Simulation summary

Task: estimate the transition-state theory with Eckart tunneling on PW6B95-D3(BJ)//ωB97X-D3(BJ) result for the gas-phase silylation Sn(N(CH3)2)4 + SiH4 → Sn(N(CH3)2)3(SiH3) + HN(CH3)2 (remark: not checked against measurements).
Answer: log10 of the rate constant in cm³ molecule⁻¹ s⁻¹ (100 °C, high-pressure limit) -27.9, log10 of the rate constant in cm³ molecule⁻¹ s⁻¹ (200 °C, high-pressure limit) -24.5, log10 of the rate constant in cm³ molecule⁻¹ s⁻¹ (300 °C, high-pressure limit) -22.3 and log10 of the rate constant in cm³ molecule⁻¹ s⁻¹ (400 °C, high-pressure limit) -20.7